Calculated properties

Q: What does PBEsol give for the O-doped asymmetric Σ75 (3 -4 0)/(2 -11 10) grain boundary (52.2°) in CsCl-type NiAl (lowest arrangement found, 4.88 solute atoms per nm²) (remark: not checked against measurements; the solute changed the boundary's structure; counted from an added atom in the bulk, though it's lower there on a host's site; a lower structure may exist)?
A: The segregation energy from an interstitial site in bulk NiAl (negative if bound) (mean per solute atom) is -2.76 eV.